## Ca4NiFeMo2O12 (P-1)
r²SCAN+U results
ΔEf: -2.52 eV per atom

## tetragonal Sr₅Co₂N₄ (P4/ncc)
r²SCAN results
ΔEf: -0.68 eV per atom